First-principles data

MoMnIrGe [F-43m], -2% uniaxial strain along [001] | r²SCAN (remark: doubtful) | uniaxial stress (tension positive): -4.475 GPa